DFT results

compound & symmetry & case & theory & formation enthalpy [eV/atom] \\
\hline
CaLaAs & P4/nmm, #129 & - & r2SCAN+rVV10 & -1.1 \\
Hg₂GaWO₆ & Imm2, #44 & spin polarisation off & r²SCAN & -1.5 \\